First-principles data

1. CaLu2SbN (P4/mmm): r²SCAN+SOC density of states N(E) averaged over approximately EF ± 0.2 eV 0.719 states/eV per atom